PBEsol predicts that Co7Ni5 in Pmm2 (+3% uniaxial strain along [001], other dimensions held) has a magnetic moment per atom of 1.23 μB per atom.